{"compound": "ferroelectric orthorhombic hafnia", "system": "V_O–Si_Hf complex, charge 0, at a 3-fold site of O, C1 symmetry, atom: the defect's Si, with 3 O as neighbours", "method": "HSE06 at r2SCAN's lattice", "Einstein wavenumber ν̃_E in the stiffest direction with the remaining atoms held fixed [cm^-1]": 456}
{"compound": "amorphous phase of In-Ga-Zn-O with 1:1:4 cation stoichiometry", "system": "O atom (bonded to 1 Ga and 2 Zn; 3.07 Å from the defect) at interstitial H (charge +1; as a hydroxyl; nearest metals Zn at 2.4 Å, Zn at 2.4 Å, Zn at 2.4 Å, Zn at 2.6 Å and In at 2.7 Å)", "method": "r²SCAN", "remark": "not checked against measurements; a learned potential made the glass; includes a lasting rearrangement of the glass; without the cell's charged background, about 0.2 eV higher per unit of positive charge; with the core hole its sign may differ", "initial-state contribution to the O 1s binding energy shift from the average over O atoms in the defect-free film [eV]": -0.58, "O 1s binding energy shift in the initial-state approximation, relative to the same atom without the defect [eV]": 0.08}
{"compound": "bond scission AlCl3* → AlCl2* + Cl* on Al/Ni-terminated NiAl(110) bearing 2.4 coadsorbed dimethylaminopropoxide (dmap) per nm²", "system": "1.64 nm² cell, dmap: 1-dimethylamino-2-propoxide", "method": "RPBE//rev-vdW-DF2", "remark": "the layer has a lower arrangement that the search missed; the saddle has no imaginary mode on a rigid slab; the layer rearranges into a higher form than its reference, and a lower one may exist", "activation energy from the adsorbed reactant [eV]": 0.09}
{"compound": "CH2OH* on Ru(10-15) bearing 1.2 pre-adsorbed 1,3-cyclohexadiene (chd) molecules per nm²", "system": "1.69 nm² cell, chd: 1,3-cyclohexadiene", "method": "optB88-vdW//rev-vdW-DF2", "remark": "the same calculation in rev-vdW-DF2 missed its lab check on clean surfaces; the clean surface's cell may differ in width", "change in adsorption energy relative to the clean surface (positive = weaker binding) [eV]": 0.30}
{"compound": "the gas-phase protolysis ZnCl2 + (CH3)2NNH2 → Zn(CH3N(CH3)NH)Cl + HCl", "method": "collision-limit rate theory on ωB97M-V//ωB97X-D3(BJ)", "remark": "this method missed its lab check on rates; no saddle was found, and the real rate may be far lower", "upper bound on log10 k_HPL at 100 °C (k in cm³/molecule/s)": -24.3, "upper bound on log10 k_HPL at 200 °C (k in cm³/molecule/s)": -21.1, "upper bound on log10 k_HPL at 300 °C (k in cm³/molecule/s)": -19.1, "upper bound on log10 k_HPL at 400 °C (k in cm³/molecule/s)": -17.6}
{"compound": "a single Au adatom on Rh(111) under 3% of biaxial compression", "method": "RPBE", "remark": "not checked against measurements", "minimum activation energy for surface diffusion by hopping [eV]": 0.097}
{"compound": "bare W(110)", "system": "F atom (in F3W; bonded to W, and to W of the surface; one of 2 alike) of the adsorbed product of the step WF4* → WF3* + F* (earlier: WF6 dissociates at its bond to F, then the fragment gives F to the face), coverage 0.88 per nm²", "method": "RPBE ΔSCF on r2SCAN+rVV10 geometries", "remark": "its lab check passed, but had no case like this; the product may have lower forms", "EB(F 1s) (EF = 0, calibrated to one experimental line) [eV]": 684.63}
{"compound": "amorphous InGaZnO4 (cooled at 270 K/ps)", "system": "O atom (bonded to 3 In and 1 Ga; 3.32 Å from the defect) at an O vacancy (charge +2; the missing O was bonded to 1 In, 1 Ga and 1 Zn; nearest metals Zn at 1.9 Å, In at 2.2 Å, Zn at 2.5 Å, Ga at 3.1 Å and Zn at 3.4 Å)", "method": "r²SCAN", "remark": "not checked against measurements; a learned potential made the glass; includes a lasting rearrangement of the glass; without the cell's charged background, about 0.2 eV higher per unit of positive charge; with the core hole its sign may differ", "initial-state contribution to the O 1s binding energy shift from the average over O atoms in the defect-free film [eV]": -0.05, "O 1s binding energy shift in the initial-state approximation, relative to the same atom without the defect [eV]": 0.25}
{"compound": "indium at the Σ13 (431)[-111] symmetric tilt boundary of face-centered cubic Cu", "system": "substitutional at the most compressed Cu site, one solute per 0.98 nm²", "method": "r²SCAN", "remark": "this method missed its lab check", "energy change on moving the solute from a substitutional site in bulk Cu to the segregation site [eV]": 0.02}
{"compound": "3C-SiC (F-43m) with Zn on 3.12% of the Si sites (1.5×10²¹ cm⁻³)", "system": "periodic array of neutral dopants, at the undoped r2SCAN lattice, no spin-orbit coupling", "method": "r²SCAN", "remark": "not checked against measurements; its carriers are neither clearly free nor bound", "total magnetic moment per dopant [Bohr magnetons]": 2, "μ(Zn) [Bohr magnetons]": 0.17, "mag. moment on the atoms bonded to Zn [Bohr magnetons]": 0.64}
{"compound": "β-phase Si3N4 (0001) surface functionalized with fluorine at 6.0 atoms/nm² and NH at 6.0 groups/nm²", "system": "etch step (*N)2(*NH)SiF + FNO(g) → (*N)2SiF2 + *NH(NO) (FNO breaking the Si-N back bond (to *NH)), supercell cross-section 1.50 nm²", "method": "HSE06-D3(BJ)//r2SCAN+rVV10 with a CCSD(T) cluster correction", "remark": "not checked against measurements", "adsorption energy E_ads before reaction (negative = exothermic) [eV]": -0.28, "product energy relative to the separated reactants [eV]": 0.80}
{"compound": "hydroxylated alpha-Al2O3 (0001) surface with 15.3 bridging OH groups per square nanometre", "system": "reaction O-H* + Cu(acac)2 → O-Cu(acac)* + Hacac (first ligand exchange), periodic surface cell, 1.37 nm²", "method": "ωB97M-V//r2SCAN+rVV10", "remark": "not checked against measurements", "E_ads before reaction (negative = bound) [eV]": -2.00, "net reaction energy including product desorption, from separated reactants to separated products [eV]": 0.34, "reaction energy at the most stable site found, from separated reactants to separated products [eV]": -0.08, "E_rxn with the gaseous product still adsorbed, relative to the separated reactants [eV]": -0.77, "desorption energy of the volatile product [eV]": 1.11}
{"compound": "amorphous In-Ga-Zn oxide (In:Ga:Zn = 10:1:1)", "system": "In atom (bonded to 5 O at 2.06 to 2.17 Å), defect-free, quenched sample 5", "method": "LAK on r2SCAN geometries", "remark": "such values missed their lab check, which had only other elements; a learned potential made the glass; the sign means little, as η is near 1", "¹¹⁵In NMR quadrupolar coupling parameter C_Q [MHz]": -218}
{"compound": "surface reaction Al(CH3)2Cl* + ZrBr4* → Al(CH3)2BrCl* + ZrBr3* on an Al-terminated (110) slab of D0_23 ZrAl3", "method": "RPBE//rev-vdW-DF2", "remark": "the saddle is only one stage's, and another may be higher; a much lower path may exist; DFT didn't follow the whole path", "activation energy relative to the separately adsorbed reactants [eV]": 1.80}
{"compound": "gallium(III) arsenide (GaAs)", "system": "Rh_Ga center, total spin moment of 1 μB in the +1 charge state and 2 μB in the 0 charge state", "method": "r²SCAN", "remark": "the spin is unsure; this method missed its lab check", "(+1/0) CTL above the VBM [eV]": 0.32, "(+1/0) CTL below the CBM [eV]": 0.64}
{"compound": "silicon (Si)", "space_group": "P63/mmc", "system": "hexagonal-diamond structure, in tension along [2-1-10], other stresses relaxed", "method": "HSE06 on r2SCAN geometries", "remark": "on a coarse k-mesh that may miss the band edges", "Eg at σ_max(r2SCAN) [eV]": 0.00}
{"compound": "interstitial silicon near the interface of SiO2 on Si3N4", "system": "2.4 Å into the amorphous Si3N4 from interface 1, bonded to 2 N + 1 O + 1 Si at charge +2, bonded to 2 N + 1 Si at charge -2, Fermi level at the VBM of amorphous Si3N4, against Si", "method": "r²SCAN", "remark": "one site in one model; includes a wider rearrangement of the stack; the defect moves or rebonds away from this site; its depth differs with its charge; not checked against measurements", "formation energy of the defect with charge q = -1 [eV]": 4.25, "formation energy of the defect with charge q = -2 [eV]": 6.94}
{"compound": "the reaction SiH3Cl* → SiH2Cl* + H* on Si-terminated NbSi2(10-12) precovered with 7.8 CH3 per nm²", "system": "1.53 nm² cell", "method": "optB88-vdW//rev-vdW-DF2", "remark": "the same calculation in rev-vdW-DF2 missed its lab check on clean surfaces' barriers; the surface itself rearranges; the layer rearranges into a higher form than its reference, and a lower one may exist; may include a further rebuilding of the surface", "activation energy from the adsorbed reactant [eV]": 0.05, "activation barrier for the back reaction starting from separately adsorbed products [eV]": 0.55, "change in transition-state energy from the clean surface, with both energies relative to the gas [eV]": 0.71}
{"compound": "4H-SiC", "space_group": "P63mc", "system": "B on C's site next to a vacancy of Si, on the hexagonal site of C and the hexagonal site of Si, net spin 0 μB at charge +1 and 1 μB at charge 0", "method": "DD-r2SCAN", "remark": "one charge is never the lowest (negative U); the same atoms are lower as another defect; the spin is unsure; it has rearranged away from the named sites; such values missed their lab check", "reorganization energy in charge state +1, from the optimized geometry of charge state 0 [eV]": 0.58, "HR factor, q = +1, starting at the q = 0 geometry": 13, "effective vibrational quantum ħΩ at charge +1 along the generalized coordinate Q between charge states +1 and 0 [meV]": 39, "reorganization energy in charge state 0, from the optimized geometry of charge state +1 [eV]": 0.56, "HR factor, q = 0, starting at the q = +1 geometry": 12, "effective vibrational quantum ħΩ at charge 0 along the generalized coordinate Q between charge states +1 and 0 [meV]": 40}
{"compound": "(Mg, Sn)-codoped GaN in the rocksalt structure (8.33% and 8.33% of cation sites, respectively)", "system": "fully relaxed, single Ga40Mg4Sn4N48 SQS", "method": "r2SCAN+rVV10", "V per cation [Å3]": 19.26}
{"compound": "trimolybdenum silicide (Mo3Si)", "space_group": "Pm-3n", "system": "Cr3Si structure, under uniaxial tensile stress along [111]", "method": "RPBE", "true tensile stress σ at ε = 15% [GPa]": 27.0, "true tensile stress σ at ε = 17.5% [GPa]": 28.3, "true tensile stress σ at ε = 20% [GPa]": 28.5, "true tensile stress σ at ε = 22.5% [GPa]": 27.8}
{"compound": "normal spinel magnesium aluminum oxide", "system": "S_O center, atoms exchanged with reservoirs of the pure elements", "method": "HSE", "remark": "not checked against measurements", "defect formation energy E^f for a mid-gap Fermi level [eV]": 5.15, "most stable charge state with the Fermi level at midgap [e]": 0.00, "formation energy (charge +4, Fermi level at VBM) [eV]": -0.37, "formation energy (charge +2, Fermi level at VBM) [eV]": 2.04, "formation energy (charge 0, Fermi level at VBM) [eV]": 5.15}
{"compound": "dissociation of adsorbed Si3H8 into SiH3SiHSiH3* and H* on Si-terminated CoSi2(111) bearing 3.6 CO per nm²", "system": "cell cross-section 1.12 nm^2", "method": "RPBE//rev-vdW-DF2", "remark": "not checked against measurements; an adsorbed state may be short-lived", "ΔEr (each adsorbed species calculated separately) [eV]": -0.23}
{"compound": "amorphous phase of In-Ga-Zn-O with 5:1:6 cation stoichiometry", "system": "O atom (bonded to 1 In and 3 Zn; 3.01 Å from the defect) at interstitial H (charge -1; as H on metal; nearest metals Zn at 1.7 Å, In at 1.9 Å, Zn at 2.2 Å, Zn at 3.3 Å and Zn at 3.3 Å)", "method": "LAK on r2SCAN geometries", "remark": "such values missed their lab check; a learned potential made the glass; usually not the lowest form at this charge", "¹⁷O C_Q [MHz]": -1.16}